Calculated properties

m-hafnium(IV) oxide, S_{O} center, on the O site with 3 Hf neighbours at a mean 2.08 Å, net spin 0 μB at charge 0 and 1 μB at charge -1 by DFT-r2SCAN (remark: one charge would lose its carrier to a band) -> mass-weighted displacement ΔQ between charge states 0 and -1 1.30 amu^½ Å, largest atom displacement on changing charge state, 0/-1 0.10 Å
alpha-quartz silicon(IV) oxide (P3221, #154), Ir_{i} center, net spin 0 μB at charge -1 and 1 μB at charge -2, in a metastable form at charge -1 by HISS -> mass-weighted displacement ΔQ between charge states -1 and -2 5.19 amu^½ Å, largest atom displacement on changing charge state, -1/-2 0.37 Å